Task: estimate the DFT-HSE06 result for the complex formed by a substitutional Mg impurity at the Si site and a substitutional Ge impurity at the Si site in alpha-quartz SiO2 (in its lowest form at each charge) (remark: the supercell may bias an open shell's anisotropy; not checked against measurements).
Answer: biaxial strain coefficient of the formation energy ((001) plane, tensile strain positive) in charge state -1, Fermi energy at the valence-band maximum -81 meV/%, lowest slope of formation energy vs. tensile strain among defect orientations, uniaxial stress along [100], charge -1, Fermi level at the valence band maximum -57 meV/% and maximum strain derivative of the defect formation energy over orientations, uniaxial tension along [100], charge state -1, Fermi level at the VBM -3 meV/%

Task: estimate the DFT-HSE06 result for the complex formed by a substitutional Ga impurity at the Sn site and a substitutional Ga impurity at the Sn site in rutile SnO2 (in its lowest form at each charge) (remark: the supercell may bias an open shell's anisotropy; not checked against measurements).
Answer: biaxial strain coefficient of the formation energy ((001) plane, tensile strain positive) in charge state -1, Fermi energy at the valence-band maximum 60 meV/% and strain coefficient of the formation energy for uniaxial stress along [100], tension positive, charge state q = -1, E_F = VBM 13 meV/%

Q: What does DFT-r2SCAN give for the complex formed by an O-site vacancy and a substitutional Ti impurity at the Hf site in m-HfO2 (in its lowest form at each charge) (remark: the supercell may bias an open shell's anisotropy; not checked against measurements)?
A: The biaxial strain coefficient of the formation energy ((001) plane, tensile strain positive) in charge state +1, Fermi energy at the valence-band maximum is 86 meV/% and the strain coefficient of the formation energy for uniaxial stress along [100], tension positive, charge state q = +1, E_F = VBM is 39 meV/%.

Q: What does DFT-r2SCAN give for the complex formed by a substitutional Zn impurity at the Ga site and a substitutional Ge impurity at the Ga site in beta-Ga2O3 (in its lowest form at each charge) (remark: the supercell may bias an open shell's anisotropy; not checked against measurements)?
A: The biaxial strain coefficient of the formation energy ((001) plane, tensile strain positive) in charge state +1, Fermi energy at the valence-band maximum is -63 meV/% and the strain coefficient of the formation energy for uniaxial stress along [100], tension positive, charge state q = +1, E_F = VBM is -31 meV/%.